{"formula": "L21 Pd2ZrSn(110) slab", "case": "top layer Pd2ZrSn, then Pd2ZrSn", "xc": "DFT (r2SCAN)", "tensile surface stress τ averaged over in-plane directions [N/m]": 2.2}
{"formula": "Mn2AlB2", "sg": "P4/mbm", "case": "(100) surface, ending in Mn over B", "xc": "DFT (r2SCAN)", "tensile surface stress τ averaged over in-plane directions [N/m]": -1.6}
{"formula": "ordered Hg0.125Cd0.875Te(110) slab", "sg": "F-43m, no. 216", "case": "top layer a half-occupied layer of Cd4Te4, then HgCd3Te4", "xc": "r2SCAN+rVV10", "tensile surface stress τ averaged over in-plane directions [N/m]": 0.2}
{"formula": "Au2 Rh1 Sc1(100) slab", "sg": "P4/mmm, no. 123", "case": "top layer a half-occupied layer of RhAu, then ScAu", "xc": "DFT (r2SCAN)", "tensile surface stress τ averaged over in-plane directions [N/m]": 1.1}
{"formula": "Mg2CdZn2Te5", "sg": "I-4m2", "case": "(100) surface, ending in Mg2CdZn2Te5 over Mg2CdZn2Te5", "xc": "r2SCAN+rVV10", "tensile surface stress τ averaged over in-plane directions [N/m]": 0.3}
{"formula": "F6 Mg1 Rh1(10-11) slab", "sg": "R-3, no. 148", "case": "top layer a half-occupied layer of Mg, then F", "xc": "DFT (r2SCAN)", "tensile surface stress τ averaged over in-plane directions [N/m]": -1.0}
{"formula": "NiAs-type VP", "sg": "P63/mmc", "case": "(0001) surface, ending in half a plane of P over V", "xc": "DFT (r2SCAN)", "tensile surface stress τ averaged over in-plane directions [N/m]": 1.0}
{"formula": "Mo2N", "sg": "Pmmn", "case": "(011) surface, ending in Mo over MoN", "xc": "DFT (r2SCAN)", "tensile surface stress τ averaged over in-plane directions [N/m]": -0.5}
{"formula": "Al1 Y2(001) slab", "sg": "Pnma, no. 62", "case": "top layer Y, then Al", "xc": "DFT (r2SCAN)", "tensile surface stress τ averaged over in-plane directions [N/m]": 0.6}
{"formula": "Al1 Mg1 Pt1(101) slab", "sg": "Pnma, no. 62", "case": "top layer MgPt, then Mg", "xc": "DFT (r2SCAN)", "tensile surface stress τ averaged over in-plane directions [N/m]": 1.0}
{"formula": "CaMg2Ni9", "sg": "R-3m", "case": "(01-12) surface, ending in 3 Ni over Mg", "xc": "DFT (r2SCAN)", "tensile surface stress τ averaged over in-plane directions [N/m]": 1.0}
{"formula": "Co3GaGe2", "sg": "P6/mmm", "case": "(0001) surface, ending in half a plane of Ge over Co3Ga", "xc": "DFT (r2SCAN)", "tensile surface stress τ averaged over in-plane directions [N/m]": 2.6}